Simulation summary

When Fm-3m CaO(100) on R-3m RbTmO2(10-11), fit 2 is calculated with r²SCAN+rVV10 with HSE06 band edges (remark: 4f levels left out), the hole barrier from CaO into RbTmO₂ is 1.25 eV and the electron barrier from RbTmO₂ into CaO is 1.44 eV.

We ran r²SCAN+rVV10 on CaMg₂As₂ (0001) with a BaSnF₆ (112̄0) overlayer and found that its interfacial work of separation is 0.673 J/m², its shortest film–substrate distance is 1.88 Å and its interface dipole is -0.129 eV.

We ran r²SCAN+rVV10 on Ir₆ZrEr (P4/mmm) (partner: Cu(001)) and found that its work of adhesion to Cu(001) (r2SCAN+rVV10) is 4.03 J/m² and its W_ad/W_coh with Cu(001) (r²SCAN+rVV10) is 0.99.

When B2 cobalt aluminide (Pm3̄m) is calculated with DFT-r2SCAN, the V/N is 11 Å3/atom.